First-principles data

Formula & Space group & Method & Remark & Result \\
\hline
ZrPdGe2 & P4/nmm, No. 129 & DFT-LDA & - & enthalpy of formation -0.70 eV/atom \\
Ba2CoAuN & P4/mmm, No. 123 & DFT (PBEsol) & without LO-TO splitting & top zone-centre optical mode 806 1/cm \\